- N5Tm4Zr in I4/m, no. 87, (310) slab: DFT (r2SCAN) WF 1.96 eV
- SbTi2Zr in P42/mmc, no. 131, (211) slab: DFT (r2SCAN) WF 3.52 eV
- GeHgSe in P21/m, no. 11, (100) slab: r²SCAN+rVV10 WF 4.32 eV
- V6Mo5Fe in Immm, (011) surface: DFT (r2SCAN) WF 3.89 eV